Calculated properties

Crystal  Space group  Theory  Magnetic moment per atom [μB/atom]
tetragonal BaTiO$_3$  -  r2SCAN meta-GGA  0.00
LiMnSiO$_4$  Imma, No. 74  r2SCAN meta-GGA  0.00